DFT results

Formula  Space group  System  Functional  Computed smallest direct gap [eV]
BNbO<sub>4</sub>  I4<sub>1</sub>/amd, no. 141  [110], [001] shear strain component = +4.5%  GGA-PBEsol  2.562
Al<sub>4</sub>PAs<sub>3</sub>  Amm2, no. 38  at the lattice parameters of Ga<sub>4</sub>PAs<sub>3</sub>  PBEsol0  2.816
SiCO4  P21  -1.2% biaxial strain in the (001) plane  HSE06@PBE  8.517
HfSnSSe<sub>3</sub>  P3m1, no. 156  -3% equibiaxial strain in (0001)  HSE06@PBE  1.491